DFT results

Q: What does PET-OMat-S (machine-learned potential) give for tetragonal SrLa$_4$Se$_5$ [I4/mmm, #139]?
A: The B$_0$ is 61 GPa.

Task: estimate the DFT-PBEsol result for orthorhombic Ca$_2$AlSi [Amm2, #38].
Answer: B$_0$ 47 GPa

Q: What does DFT-PBEsol give for tetragonal ordered Mg$_{0.6}$Hg$_{0.4}$Se [I-4m2, #119]?
A: The B$_0$ is 49 GPa.

Task: estimate the Stillinger-Weber (force field) result for monoclinic Zn$_3$CdHg$_4$Te$_8$ [Cm, #8].
Answer: B$_0$ 47 GPa

Q: What does DFT (LDA) give for orthorhombic Ca$_2$GeTe$_3$ [Immm, #71]?
A: The B$_0$ is 48 GPa.

Q: What does DFT-PBEsol give for tetragonal BaCaSb [P4/nmm, #129]?
A: The B$_0$ is 30 GPa.

Task: estimate the rigid-ion Morse (force field) result for monoclinic MgZn$_5$O$_6$ [C2/m, #12].
Answer: B$_0$ 187 GPa

Task: estimate the PET-OMat-S (machine-learned potential) result for monoclinic Hf$_8$C$_2$N$_3$ [C2/m, #12].
Answer: B$_0$ 177 GPa